Computed values

crystal; system; method; remark; result
regular homopolar Si-Si bond near the SiO2/Si(001) interface; 0.2 Å into the amorphous SiO2 from interface 2, total charge 0, reaction: Si-Si + HF → Si-F + H-Si; HSE; "one path at one site in one model; more than one step, with one saddle converged; not checked against measurements"; "activation energy of the forward reaction 1.01 eV; back-reaction barrier, Eb,rev 2.16 eV"
carbon dangling bond back-bonded to three silicon atoms near the interface of SiO2 with the (1-100) face of 4H-SiC; 0.2 Å into the 4H-SiC from interface 1, total charge 0, reaction: C• + H2 → C-H + H; LC-ωPBE; "one path at one site in one model; the same calculation in HSE06 missed its lab check"; "activation energy of the forward reaction 0.59 eV; back-reaction barrier, Eb,rev 0.66 eV; EFS − EIS -0.07 eV"
regular Si-O bond near the interface of SiO2 on Si0.75Ge0.25(001) strained to Si; 0.8 Å into the amorphous SiO2 from interface 1, total charge 0, reaction: Si-O + H2 → Si-H + H-O; RPBE; "one path at one site in one model; not checked against measurements"; "activation energy of the forward reaction 3.03 eV; back-reaction barrier, Eb,rev 0.63 eV; EFS − EIS 2.40 eV"